{"compound": "amorphous In-Ga-Zn oxide (In:Ga:Zn = 2:1:3)", "system": "Zn atom (bonded to 4 O; 2.51 Å from the defect) at an O vacancy holding two H (charge +2; as one H on metal and a hydroxyl; the missing O was bonded to 2 In and 2 Zn; nearest metals In at 2.1 Å, In at 2.2 Å, Zn at 2.6 Å, Zn at 3.1 Å and Zn at 3.2 Å)", "method": "HSE06 on r²SCAN geometries", "remark": "such values missed their lab check; a learned potential made the glass", "⁶⁷Zn quadrupole coupling constant (C_Q) [MHz]": 23.8}